Calculated properties

crystal; space group; functional; V/N [Å3/atom]
As6InSi18; C2/m; r2SCAN; 23.3